| Crystal | Space group | Case | Functional | Remark | Result |
|---|---|---|---|---|---|
| TiGeO$_4$ | I4$_1$md | - | r²SCAN | - | atomic volume 9.9 Å^3/atom |
| Ca2W3O8 | Cm | - | r2SCAN+rVV10 | - | modulus of elasticity in shear 62 GPa; Young modulus 163 GPa |
| NaGaTe2 | I4/mcm | - | r²SCAN | - | ΔH$_f$ -0.72 eV atom⁻¹ |
| SrV4S8 | R3m | - | r²SCAN | - | density ρ 3.50 g cm⁻³; formation energy ΔE$_{cp}$ relative to the most competing phases 151 meV atom⁻¹; cohesive energy per atom 4.58 eV atom⁻¹ |
| RbErO$_2$ | R-3m | - | r2SCAN+rVV10 | 4f levels left out | calculated E$_g$^dir 4.30 eV |
| CsAuTe | Pmma | - | HSE06 with spin-orbit coupling where it matters, over all directions | - | m$_e$* 0.32 m_e |
| ordered InSe$_{0.75}$S$_{0.25}$ | R3m | - | r2SCAN+rVV10 | - | bulk modulus B 28 GPa |
| PdZn$_3$ | I4/mmm | - | r²SCAN | - | ΔH$_f$ -0.38 eV atom⁻¹ |
| TiVSnC | P-3m1 | - | r²SCAN | - | bulk modulus B 150 GPa |
| ScVSi | P4/nmm | (001) facet | PBEsol | - | E$_{surf}$ 1.18 J/m^2 |
| calcium tellurate | Pbcn | - | Boltzmann equation in r2SCAN | - | r2SCAN BTE coherent share of κ$_{lat}$ at room temperature 5.26 %; lattice thermal conductivity anisotropy ratio κ$_{max}$/κ$_{min}$ at room temperature (BTE, r2SCAN) 1.83; r2SCAN phonon thermal conductivity κ$_{ph}$ in the direction of poorest heat conduction at room temperature 4.24 W/mK; r2SCAN Boltzmann-equation mean phonon linewidth relative to frequency at room temperature 1.53 %; κ$_l$,avg (300 K, phonon BTE, r2SCAN) 5.65 W/mK |
| BaPd$_2$Sn | Pmmn | - | r2SCAN+rVV10 | - | total magnetic moment per atom 0.00 μB/atom |